First-principles data

At the HSE06 hybrid DFT level, interstitial H near the interface of Al2O3 on Si(001) (7.9 Å into the Si from interface 2, the lower (001) face of Si against Al2O3, bonded to 2 Si at charge +1, bonded to 1 Si at charge -1) (remark: one site in one model; its depth differs with its charge) shows a length of the H atom's shortest bond, to Si (charge state +1) of 1.594 Å and an intrinsic atomic orbital (IAO) charge of the H atom (charge state +1) of -0.13 e.